oxygen vacancy in amorphous Ga2O3 (mean over samples) was studied in r2SCAN + transition-state theory (remark: a learned potential made the glass; not checked against measurements), where its log10 diffusion coefficient (cm²/s) of the defect with charge +2 at T = 100 °C equals -24.1, its log10 diffusion coefficient (cm²/s) of the defect with charge +2 at T = 200 °C equals -19.3, its log10 diffusion coefficient (cm²/s) of the defect with charge +2 at T = 300 °C equals -16.2 and its log10 diffusion coefficient (cm²/s) of the defect with charge +2 at T = 400 °C equals -14.0.
the isolated neutral Sr–Mo diatomic system (lowest electronic state found) was studied in scalar-relativistic r2SCAN (remark: the basis may hold a barely bound electron too tightly), where its energy separation of the two lowest-lying electronic configurations found at an internuclear distance of 0.35 Å equals 0.71 eV.
the gas-phase dissociative ionization e⁻ + InMe2Cl → InMeCl⁺ + CH3 + 2 e⁻ was studied in B2GP-PLYP-D3(BJ)//ωB97X-D3(BJ) (remark: not checked against measurements), where its 0 K thermochemical threshold energy equals 9.51 eV.
Within HSE06 on r2SCAN geometries, an O atom (bonded to 2 In and 2 Zn at 1.94 to 2.24 Å) in amorphous In-Zn oxide (In:Zn = 1:1) (defect-free, quenched sample 1) (remark: such values missed their lab check; a learned potential made the glass) is found to have a nuclear quadrupole coupling constant C_Q of ¹⁷O of 1.90 MHz.